Computed values

formula & case & theory & remark & reverse activation barrier from the separately adsorbed products [eV] \\
\hline
elementary step CCO* → C2* + O* on O-covered Mo(110) with 10.7 preadsorbed O atoms per nm² & slab cell with a surface area of 1.12 nm² & optB88-vdW//rev-vdW-DF2 & the same calculation in rev-vdW-DF2 missed its lab check on clean surfaces' barriers; the layer rearranges into a higher form than its reference, and a lower one may exist; the layer has a lower arrangement that the search missed; the barrier may be too high, as the path starts above the reactants' lowest state & 2.14 \\